DFT results

Q: What does GGA-PBEsol give for BiLa2Sb2 (Immm)?
A: The atomic volume is 31 Å³/atom.

Task: estimate the HSE result for FeK2GeTe4 (I-42m) (remark: doubtful: the cell isn't fully relaxed).
Answer: hole effective mass (harmonic mean over directions) 0.344 m_e and maximum spin magnetic moment on a single atom 3.575 μB

Task: estimate the HSE06+D3(BJ) result for Tl2MgS4 (R-3m) (on the lattice of MgTl2Se4).
Answer: calculated energy gap 1.2 eV

Task: estimate the DD-r2SCANH result for orthorhombic cesium lead bromide (-0.8% uniaxial strain along [010]).
Answer: calculated energy gap 4.8 eV